First-principles data

With PET-OMAD-S (machine-learned potential), we obtain for Zn<sub>4</sub>Pt<sub>2</sub>InAl (P-6m2, No. 187) an elastic constant C44 of 18.21 GPa, a Poisson's ratio (Hill average) of 0.391, a longitudinal speed of sound in a polycrystal of 3.985 km/s, a transverse speed of sound in a polycrystal of 1.688 km/s and an elastic Debye temperature of 224.2 K.
Calculations on ScZrZn (P4/nmm, No. 129) with SevenNet-l3i5 (machine-learned potential) yield an elastic constant C44 of 44.10 GPa, a Poisson's ratio (Hill average) of 0.345, a longitudinal speed of sound in a polycrystal of 4.762 km/s, a transverse speed of sound in a polycrystal of 2.316 km/s and an elastic Debye temperature of 282.0 K.